Computed values

| Compound | Space group | System | Functional | Remark | Top optical phonon [cm-1] |
|---|---|---|---|---|---|
| PbTi2SnO6 | R3m | - | DFT (PBEsol) | doubtful: the cells may differ in a second way, such as a distortion that only some of them made, so their differences needn't come from the stated change; without LO-TO splitting | 795 |
| bcc sulfur hexafluoride | Im-3m, No. 229 | under 4 GPa | MACE-MPA-0+D3(BJ) (machine-learned potential) | without LO-TO splitting | 816 |